Calculated properties

| crystal | functional | remark | reaction energy (each species adsorbed separately) [eV] |
|---|---|---|---|
| surface reaction SiF2CH3_ads → SiFCH3_ads + F_ads on CoSi2(110), Co/Si termination | rev-vdW-DF2 | not checked against measurements | 0.26 |